crystal & case & method & remark & shortest bond length O-Al [Å] & longest bond length O-Al [Å] \\
\hline
am-Al2O3 with a surface OH concentration of 7.2 per nm² & surface O atom (bonded to 2 Al; 4.9 Å below the adsorbate-free surface's top heavy atom) beside reacted Zr(NEtMe)4 (turned into C12H33N4Zr (with H from the slab, on O)), adsorption density 0.45 nm⁻² & r2SCAN+rVV10 & one small patch, and a learned potential made the glass; the surface is metastable, as it has a lower form; other products may be lower & 1.70 & 1.72 \\